Computed values

Calculations on Cs2GeBr6 in Fm-3m with DFT-r2SCAN yield a calculated VBM–CBM gap of 1.23 eV.

With DFT-r2SCAN, we obtain for Zr₃B₄ in Immm an average volume per atom of 12.1 Å3/atom.